Calculated properties

r2SCAN+rVV10 predicts that a shorted capacitor of polar (Pca21) Hf0.5Zr0.5O2 (001) between TiC(110) electrodes (8 cation planes thick, ordered alloy, rock-salt TiC strained to fit the film, single domain, polarization counted from cubic fluorite) (remark: not checked against measurements) has an average out-of-plane polar cation–anion displacement in the bulk of 0.29 Å.
r2SCAN+rVV10 gives a shorted capacitor of wurtzite Al0.67Sc0.33N (0001) on Al(111) and under Ru(0001) (8 cation planes thick, ordered alloy with zigzag chains of the rarer cation, fcc Al and hcp Ru strained to fit the film, abrupt single-domain model, polarized toward the top interface) (remark: not checked against measurements) an average out-of-plane polar cation–anion displacement in the bulk of 0.50 Å.
r2SCAN+rVV10 gives a zero-bias junction of w-Al0.67Sc0.33N(0001) with Ti-terminated TiN(111) on both sides (8 cation layers, zigzag-chain ordered alloy, rock-salt TiN lattice-matched to the film, abrupt monodomain, interfacial electrode metal plane at the top interface substituted by Mo, polarization directed away from the top interface) (remark: not checked against measurements) an average out-of-plane polar cation–anion displacement in the bulk of 0.50 Å.
r2SCAN+rVV10 predicts that a ferroelectric o-phase (Pca21) Hf0.5Zr0.5O2 (001) layer between two grounded W (110) contacts (8 cation planes thick, ordered alloy, bcc W strained to the oxide's in-plane lattice, abrupt single-domain model, P relative to fluorite (cubic), top W electrode with its interface plane replaced by Pt, P toward the top interface) (remark: not checked against measurements) has an average out-of-plane polar cation–anion displacement in the bulk of 0.29 Å.